{"compound": "an O vacancy near the interface of HfO2/SiO2 on Si(001)", "system": "2.6 Å into the amorphous SiO2 from interface 3, the second interface of SiO2 with HfO2, at a site bonded to 1 Hf + 1 Si, Fermi level at the VBM of Si, against O2 molecules", "method": "HISS", "remark": "one site in one model; not checked against measurements", "formation energy (charge +2) [eV]": 5.60, "formation energy (charge +1) [eV]": 6.09, "formation energy (charge 0) [eV]": 6.67}
{"compound": "Al(N(CH3)2)2 adsorbed on Al-terminated Al3Ti(110)", "method": "r2SCAN+rVV10//rev-vdW-DF2", "remark": "the same calculation in rev-vdW-DF2 missed its lab check", "formation energy (against Al(s), CH4(g), NH3(g) and H2(g)) [eV]": 1.49}
{"compound": "Ru(Me-amd) adsorbed on Ru(10-11)", "system": "Me-amd: N,N'-dimethylacetamidinate", "method": "RPBE//rev-vdW-DF2", "remark": "the same calculation in rev-vdW-DF2 missed its lab check", "formation energy (against Ru(s), CH4(g), NH3(g) and H2(g)) [eV]": 5.70}
{"compound": "SiCH2CHCH2* on the Ni-terminated δ-Ni2Si(100) surface (axes b < a < c)", "method": "rev-vdW-DF2", "remark": "this method missed its lab check", "formation energy (against CH4(g), SiH4(g) and H2(g)) [eV]": 1.15}